Compound	Case	Functional	Remark	Result
bare Co(0001) slab	inhibitor layer of bis(dimethylamino)dimethylsilane (bound by SiMe2(NMe2)2 → SiC6H17N2* + ½ H2), 1.47 nm² surface unit cell	rev-vdW-DF2//r2SCAN+rVV10	r2SCAN+rVV10 missed its lab check on layers' densities and losses; another form might fill its gaps	reaction energy per added molecule (from 0 to 0.7 per nm²) -0.86 eV; reaction energy per added molecule (from 0.7 to 1.4 per nm²) -0.47 eV
amorphous GaZnO_x (Ga/Zn = 1/1)	O atom (bonded to 2 Ga and 1 Zn; 3.08 Å from the defect) at interstitial H (charge -1; as H on metal; nearest metals Zn at 1.6 Å, Zn at 1.9 Å, Ga at 2.2 Å, Ga at 3.0 Å and Ga at 3.1 Å)	r²SCAN	such values missed their lab check; a learned potential made the glass; usually not the lowest form at this charge	quadrupole coupling C_Q of ¹⁷O 5.00 MHz; field-gradient asymmetry η 0.51
clean NiSi(010) (Pnma setting, b the shortest axis)	surface Si atom (bonded to 4 Ni, and to B of the adsorbate; 0.1 Å above the adsorbate-free surface's top heavy atom) beside reacted BCl3 (split into BCl2 (on Ni and Si) and Cl (on Si)), coverage 0.89 × 10¹⁴ cm⁻²	RPBE ΔSCF on r2SCAN+rVV10 geometries	its lab check passed, but had no case like this; the thin slab distorts; the surface is metastable, as it has a lower form; other products may be lower	core-level Si 2p3/2 binding energy (from the Fermi level, calibrated to one measured line) 98.92 eV; core-level Si 2p3/2 binding-energy shift (relative to the substrate's own line) -0.75 eV
β-Ga2O3	As atom occupying a Ga lattice site, octahedral Ga position, defect charge +2, N_defect = 1 x 10^20 cm^-3, carrier scattering of phonons omitted	HSE06 (partly with r2SCAN force constants) + T-matrix and Boltzmann transport	the same calculation in r2SCAN missed its lab check on dopants that give free carriers; the longest shear waves are probably too slow	mean phonon-defect scattering rate from the mass change alone (1 THz) 0.00045 ns⁻¹
isolated neutral Fe–Hf atom pair	lowest-energy state found, zero impact parameter, as a function of c.m. collision energy	scalar-relativistic ωB97M-V	not checked against measurements	distance of closest approach (at 300 eV) 0.834 Å; distance of closest approach (at 1000 eV) 0.632 Å; distance of closest approach (at 3000 eV) 0.4584 Å
reaction 1/2 [RhCl(CO)2]2(g) + 3/2 [Al(CH3)2Cl]2(g) + 2 H2(g) → RhAl(s) + 2 Al(CH3)Cl2(g) + 2 CO(g) + 4 CH4(g)	-	r2SCAN+rVV10//rev-vdW-DF2	this method missed its lab check, putting depositions too far uphill	electronic reaction energy -2.17 eV; reaction free energy with each gas at 1 bar (200 °C) -4.62 eV; reaction free energy with each gas at 1 bar (300 °C) -5.15 eV; reaction free energy with each gas at 1 bar (400 °C) -5.66 eV
tetragonal P42/nmc HfO2 co-doped with Ta on 6.25% of cation sites and N on 3.12% of anion sites	fully relaxed, single Hf30Ta2O62N2 SQS	r²SCAN	the same calculation in r2SCAN+rVV10 missed its lab check; the tetragonal cell is distorted, and is tetragonal only on average	mean static permittivity (at fixed strain) 29.9; lowest principal static permittivity (at fixed strain) 17.9; middle principal static permittivity (at fixed strain) 27.2; highest principal static permittivity (at fixed strain) 44.5
Br loss from SiHBr* to give SiH* and Br* on Si-terminated C49-TiSi2(021) (a axis shortest, b axis longest)	-	optB88-vdW//rev-vdW-DF2	not checked against measurements	reaction energy (each species adsorbed separately) -0.62 eV
a-HfO2 with a surface OH coverage of 6.7 per nm²	reaction O-H* + Hf(NMe2)4 → O-Hf(NMe2)3* + HNMe2 (Hf(NMe2)4 = tetrakis(dimethylamido)hafnium) at a full inhibitor layer of 2,2,6,6-tetramethyl-3,5-heptanedione (enol) (bound by Hthd + OH* → C11H19O2* + H2O; 1.7 per nm²), 1.19 nm² surface unit cell	ωB97M-V//r2SCAN+rVV10	not checked against measurements; a surface atom is drawn up, over an unknown barrier; an unconfirmed saddle; one patch of a glass that a learned potential made	transition-state energy (relative to the separated reactants) 1.02 eV; activation barrier (from the adsorbed state) 1.78 eV; shift of the transition-state energy by the inhibitor (inhibited less uninhibited surface, each at its best site) 3.15 eV
electron-impact dissociative attachment of POI gas forming PO and I⁻	-	PBE0-D3(BJ)//ωB97X-D3(BJ)	not checked against measurements	thermochemical threshold energy at 0 K -0.53 eV
polar o-HfO2 with 9.38% of the cations replaced by Sr and 4.69% of the O sites left vacant as compensation	fully relaxed, single Hf29Sr3O61 SQS	HSE	not checked against measurements; the polar phase is strongly distorted	lattice constant a 5.239 Å; lattice constant b 5.112 Å; lattice constant c 5.145 Å
4H-SiC	F atom occupying a C lattice site, 4H polytype, charge 0, spin 1/2, on the quasi-cubic site of C, about Cs symmetry, nucleus: Si with 4 C at 1.88 to 1.89 Å, 2.87 Å from the atom with the most spin, mean of 2 alike	PBEsol on HSE06 geometries	-	net spin on the atom (in its Voronoi cell) 0.007 electrons
an isolated pair of neutral Hg and Bi atoms	lowest electronic state found, head-on collision, by centre-of-mass energy	scalar-relativistic MP2	not checked against measurements	distance of closest approach (at 300 eV) 1.082 Å
aqueous-phase silicon–germanium bond oxidation of Si(GeH3)(OH)2-GeH3 (a model cluster for SiGe) with H2O2 as the oxidant and F⁻ present	3 additional explicit water molecules, 1 M preassociated etchant, stepwise oxidation	ωB97M-V/SMD//B3LYP-D4	this method missed its lab check; the vibrations don't confirm a saddle	electronic energy of the second transition state relative to the separated reactants (Si-Ge breaks) -36.8 kJ/mol
α-AlF3(01-12) with one added AlF3 unit	ligand transfer F* + SiCl(CH3)3 → Cl* + SiF(CH3)3, which hands Cl to the added Al atom (originally bonded to 5 F), 1.92 nm² cell	rev-vdW-DF2//r2SCAN+rVV10	r2SCAN+rVV10 missed its lab check on barriers; the barrier may be largely the molecule's release from another site	activation barrier (from the adsorbed state) 1.71 eV; transition-state energy (relative to the separated reactants) 0.75 eV; reverse barrier (from the adsorbed products) 1.28 eV; overall barrier (largest rise from any state to a later one, desorption included) 1.71 eV
the reactant complex of the gas-phase abstraction Ru(EtCp)(dmpd) + OH → Ru(cyclo[C(CH2CH2)CHCHCHCH])(dmpd) + H2O	doublet; dmpd: 2,4-dimethylpentadienyl	PW6B95-D3(BJ)//ωB97X-D3(BJ)	not checked against measurements	enthalpy at 298 K relative to the separated reactants -131.3 kJ/mol
the reaction Ir(EtCp)(cod)* → Ir(cod)* + (EtCp)* on Ir(111) precovered with 5.0 O per nm²	1.61 nm² cell, cod: 1,5-cyclooctadiene	optB88-vdW//rev-vdW-DF2	the same calculation in rev-vdW-DF2 missed its lab check on clean surfaces' barriers; the saddle is mainly another motion than the bond's breaking	activation barrier from the adsorbed reactant 0.96 eV
amorphous Si3N4 film surface with NH2 and NH site densities of 4.3 and 4.3 nm⁻², respectively	reaction Ru(tmm)(CO)3 → Ru(tmm)(CO)2* + CO (Ru(tmm)(CO)3 = tricarbonyl(trimethylenemethane)ruthenium) at a full inhibitor layer of benzoic acid (bound by PhCOOH + NH2* → C7H5O2* + NH3; 4.3 per nm²), less one molecule per cell,, 1.16 nm² surface unit cell	optB88-vdW//r2SCAN+rVV10	not checked against measurements; its edge-sharing tetrahedra may be unusually reactive; one patch of a glass that a learned potential made; the slab has a lower form	reaction energy (from the separated reactants to the adsorbed products) 1.44 eV; reaction energy (from the separated reactants to the separated products) 1.67 eV
Cu(111) (clean surface)	N atom (bonded to 2 H and N, and to Cu of the surface) of intact adsorbed Me2NNH2, coverage 1.14 × 10¹⁴ cm⁻²	RPBE ΔSCF on r2SCAN+rVV10 geometries	its lab check passed, but had no case like this	core-level N 1s binding energy (from the Fermi level, calibrated to one measured line) 400.75 eV
CO on the (0001) surface of θ-TaN with a full NH layer in the positions of the next N	molecularly adsorbed at 1.12 per nm²	RPBE	not checked against measurements; an idealized termination; a bond of the surface opens	adsorption energy (negative if bound) -0.19 eV
bare W(110)	reaction Hf(NMe2)4 → Hf(NMe2)3* + NMe2* (Hf(NMe2)4 = tetrakis(dimethylamido)hafnium) at a full inhibitor layer of p-toluidine (bound by toluidine → C7H8N* + ½ H2; 2.0 per nm²), 1.48 nm² cell, gas at 10 Pa	transition-state theory on rev-vdW-DF2//r2SCAN+rVV10	not checked against measurements; a by-product's leaving isn't counted; an unconfirmed saddle; other bonds change too; the inhibitors move aside, over an unknown barrier; with estimated vibrations	log10 of the net rate per site in s⁻¹, ignoring competing reactions (150 °C) -24.6; log10 of the net rate per site in s⁻¹, ignoring competing reactions (250 °C) -21.3; log10 of the net rate per site in s⁻¹, ignoring competing reactions (350 °C) -19.0
gas-phase ion-pair formation e⁻ + AsH2(OtBu) → AsH(OtBu)⁺ + H⁻ + e⁻	-	CCSD(T)//ωB97X-D3(BJ)	not checked against measurements	thermochemical threshold energy at 0 K 9.68 eV
the reaction CF2CCHCCF* → CCCHCCF2* + F* on Al-terminated θ-CuAl2(001)	-	harmonic transition-state theory on rev-vdW-DF2	this method missed its lab check on barriers; the saddle has no imaginary mode on a rigid slab; the saddle is mainly another motion than the bond's breaking	log10 of the forward rate constant in s⁻¹ (200 °C) 11.7; log10 of the forward rate constant in s⁻¹ (300 °C) 11.8; log10 of the forward rate constant in s⁻¹ (400 °C) 11.9; log10 of the backward rate constant in s⁻¹ (300 °C, per site at unit coverages) -5.7; log10 of the reaction probability per collision from the gas (300 °C) 0.0
dangling bond of Ge3≡Ge• type near the Ge(001)/GeO2 interface	1.4 Å from interface 2 on the Ge side	HSE	one site in one model; this method failed its lab check on Si and SiC	transition level above valence band of Ge (0/-1) 0.12 eV; transition level below conduction band of Ge (0/-1) 0.54 eV; transition level above valence band of amorphous GeO2 (0/-1) 3.29 eV; transition level below conduction band of amorphous GeO2 (0/-1) 1.89 eV
2,2,6,6-tetramethyl-3,5-heptanedione (enol) adsorbed on Ru(0001), with a quarter layer of O in hcp hollows (2×2)	molecularly adsorbed at 0.57 per nm²	rev-vdW-DF2	not checked against measurements	adsorption energy (negative if bound) -1.01 eV
La,Sc-codoped polar orthorhombic (Pca2_1) HfO2 with La on 3.12% and Sc on 3.12% of the cation sites and compensating vacancies on 1.56% of the O sites	fully relaxed, single Hf30LaScO63 SQS	LDA	not checked against measurements	mean optical permittivity 5.15
gaseous SnH2(NH2)2	name: diamidodihydridotin	ωB97X-D3(BJ)	-	Sn-H distance (center to ligand) 1.698 Å; Sn-N distance (center to ligand) 2.026 Å; H-Sn-H angle 116 degrees; H-Sn-N angle 106 degrees; N-Sn-N angle 116 degrees
amorphous InGaZnO4 with a low mass density of 5.53 g cm⁻³	O atom (neighbours Ga at 1.89 Å (which has 5 O), In at 2.08 Å (6 O), In at 2.20 Å (6 O)), defect-free, melt-quenched sample 1, broadened by 1 eV, energy scale aligned to the experimental peak of ZnO	LAK with a full core hole on r2SCAN geometries	not checked against measurements; a learned potential made the glass	peak cross-section of the O K-edge absorption (1st of 5 peaks) 0.90 Mb; peak cross-section of the O K-edge absorption (2nd of 5 peaks) 0.90 Mb; peak cross-section of the O K-edge absorption (3rd of 5 peaks) 0.49 Mb; peak cross-section of the O K-edge absorption (4th of 5 peaks) 0.51 Mb; peak cross-section of the O K-edge absorption (5th of 5 peaks) 0.45 Mb
hydroxylated m-ZrO2(-111) with 4.5 bridging OH/nm²	reaction O-H* + Ru(tmm)(CO)3 → O-Ru(CO)3(tmm·H)* (Ru(tmm)(CO)3 = tricarbonyl(trimethylenemethane)ruthenium) at a full inhibitor layer of butanethiol (bound by BuSH + OH* → C4H9S* + H2O; 3.0 per nm²), less one molecule per cell,, cell footprint 1.33 nm², gas pressure set to 10 Pa	transition-state theory on ωB97M-V//r2SCAN+rVV10	not checked against measurements; an unconfirmed saddle; with estimated vibrations	log10 of the rate constant of the reaction from the adsorbed state in s⁻¹ (250 °C) -2.3
loss of one H atom from adsorbed CH3CO to the surface, forming CH2CO* and H*, on Si-terminated CoSi2(111)	-	rev-vdW-DF2	not checked against measurements	reaction energy (each species adsorbed separately) 0.16 eV
gaseous SnMe(OH)2	name: dihydroxo(methyl)tin	ωB97X-D3(BJ)	-	Sn-C distance 2.146 Å; Sn-O distance (center to ligand) 1.978 Å; smallest C-Sn-O angle 104 degrees; largest C-Sn-O angle 105 degrees; O-Sn-O angle 105 degrees
CoSi2(110)/Pca2_1-Hf0.5Zr0.5O2(001)/CoSi2(110) heterostructure under short-circuit boundary conditions	8 cation layers thick, ordered alloy, fluorite-type CoSi2 strained to match the film, abrupt interfaces, single domain, polarization referenced to cubic fluorite	r2SCAN+rVV10	not checked against measurements	lower principal strain of the electrode to fit the film (positive if tensile) -1.2 %; higher principal strain of the electrode to fit the film (positive if tensile) 0.6 %